Calculated properties

* pyrite-type PbO$_{2}$, tellurium dopant on a lead site ($\mathrm{Te_{Pb}}$), site fraction 1/8: HSE calculated gap between the highest occupied and lowest unoccupied levels 0.000 eV
* TaPd$_{2}$Cu(100) surface (I4/mmm), 3.8 Å slab: GGA-PBEsol workfunction 4.97 eV
* Hg$_{2}$SiTe$_{4}$ (I$\bar{4}$), gallium dopant on a silicon site ($\mathrm{Ga_{Si}}$), site fraction 1/5: r²SCAN unit-cell edge length a 6.140 angstrom, unit-cell edge length c 12.26 angstrom, average bond length at the dopant site (4 nearest neighbors) 2.630 angstrom, volume change per atom -0.048 %
* Au$_{3}$Cu$_{7}$ (C2/m): r2SCAN-L D(E) averaged from about 0.2 eV below to about 0.2 eV above E$_{F}$ 0.280 states/eV per atom
* USbS (P4/nmm), (100) surface, 6.0 Å film: LDA workfunction 4.10 eV
* La5GaSe4 (I4/m), Br substituting for Se, 1 in 12: BEEF-vdW D(E) averaged from about 0.4 eV below to about 0.4 eV above E$_{F}$ 0.629 states/eV per atom
* Li$_{6}$Zn$_{5}$Sn (Immm): r²SCAN D(E) averaged from about 0.4 eV below to about 0.4 eV above E$_{F}$ 0.248 states/eV per atom, polycrystalline shear modulus in the Voigt-Reuss-Hill approximation 27.13 GPa, isotropic Young's modulus in the Voigt–Reuss–Hill (VRH) scheme 65.90 GPa, ω$_{max}$(Γ) of the simulation cell 399.3 cm^-1, polycrystalline Poisson's ratio ν (Hill average) 0.214, v$_{L}$ (polycrystal) 4.104 km/s
* TlAlI$_{4}$ (P2$_{1}$/c), tellurium dopant on an iodine site ($\mathrm{Te_{I}}$) (site 1 of 4), site fraction 1/16: HSE calculated maximum gap around the Fermi energy 2.056 eV, calculated gap between the highest occupied and lowest unoccupied levels 1.623 eV, net spin magnetization integrated over the cell 1 μ_B, highest spin moment of any atom 0.421 μ_B
* Sr2Sc4SO7 (C2/m): MACE-MPA-0 (machine-learned potential) polycrystalline shear modulus in the Voigt-Reuss-Hill approximation 61.10 GPa, isotropic Young's modulus in the Voigt–Reuss–Hill (VRH) scheme 156.0 GPa, ω$_{max}$(Γ) of the simulation cell 609.0 cm^-1, ΔE$_{mix}$ vs. Cmcm SrSc$_{2}$O$_{4}$ and Cmcm SrSc$_{2}$S$_{4}$ 26.82 meV atom⁻¹, polycrystalline Poisson's ratio ν (Hill average) 0.276, v$_{L}$ (polycrystal) 6.796 km/s
* TiTe$_{3}$ (P2$_{1}$/m): PBEsol+DMFT maximum long-time d-shell magnetic moment in the paramagnetic phase 0.038 μ_B, largest instantaneous d-electron local moment 1.584 μ_B, quasi-particle mass in units of the bare band mass 1.069
* NbTi$_{5}$C$_{6}$(010) surface (C2/m), 9.2 Å slab: r²SCAN calculated E$_{gap}$ 0.00 eV
* RhF$_{3}$ (Fd$\bar{3}$m): PBEsol+DMFT maximum long-time d-shell magnetic moment in the paramagnetic phase 0.000 μ_B, largest instantaneous d-electron local moment 0.821 μ_B